Calculations on the reaction InCl2* + F* + SiCl4(g) → InCl3* + SiFCl3(g) at a top In atom (originally bonded to 6 F) on InF<sub>3</sub>(01-12) (A = 1.17 nm² per surface cell) with HSE06-D3(BJ)//r2SCAN+rVV10 (remark: not checked against measurements; a state may be metastable) yield a reaction energy of ligand uptake of -0.47 eV.